Simulation summary

Calculations on the (001) surface of TiCoAl (Cmcm) (6.0 Å film) with HSE12s (remark: doubtful: it includes the strain energy of another functional's geometry) yield a surface energy of 2.41 J/m².
Calculations on a (010)-oriented Ba2GeO2Te2 surface (P2_1/m) (6.4 Å film) with r²SCAN yield a surface energy of 0.18 J/m².
Calculations on a (10-10)-oriented Pd6Sb2P surface (P-62m) (6.0 Å film) with GGA-PBEsol yield a surface energy of 0.95 J/m².
Calculations on a (11-20)-oriented LaNiO6I surface (P312) (5.2 Å film) with CHGNet 0.3.0+D3(BJ) (machine-learned potential) yield a surface energy of 1.06 J/m².
With r²SCAN, we obtain for a (11-20)-oriented Au2AgCuIn surface (R3m) (7.4 Å film) a surface energy of 0.71 J/m².
With BEEF-vdW, we obtain for a (100)-oriented MoFePtNi surface (I-4m2) (3.6 Å film) (remark: doubtful: it includes the strain energy of another functional's geometry) a surface energy of 2.33 J/m².
With GGA-PBEsol, we obtain for a (001)-oriented VCr2Pt8 surface (Immm) (5.8 Å film) a surface energy of 2.29 J/m².
With r²SCAN, we obtain for the (001) surface of SrSeO4 (I41/a) (12.1 Å film) a surface energy of 0.48 J/m².
Calculations on a (100)-oriented SrCu3Ge2 surface (C2/m) (7.1 Å film) with r²SCAN yield a surface energy of 1.06 J/m².
Calculations on a (010)-oriented CsAuSe3 surface (C2/c) (13.1 Å film) with r²SCAN yield a surface energy of 0.16 J/m².
With r²SCAN, we obtain for a (100)-oriented Nb2Mo3 surface (C2/m) (12.9 Å film) a surface energy of 2.82 J/m².
Calculations on a (001)-oriented Sr2TaN3 surface (C2/c) (12.5 Å film) with r²SCAN yield a surface energy of 0.98 J/m².
With SCAN, we obtain for a (100)-oriented B5P2AsSb2 surface (C2) (7.7 Å film) (remark: doubtful: it includes the strain energy of another functional's geometry) a surface energy of 1.89 J/m².
Calculations on a (100)-oriented Y8Ti surface (I4/mmm) (10.4 Å film) with r²SCAN yield a surface energy of 1.11 J/m².
Calculations on a (101)-oriented PtAu4 surface (I4/m) (3.4 Å film) with HSE (remark: doubtful: it includes the strain energy of another functional's geometry) yield a surface energy of 1.16 J/m².
Calculations on a (001)-oriented LaZn2In surface (Pmma) (15.3 Å film) with GGA-PBEsol yield a surface energy of 0.72 J/m².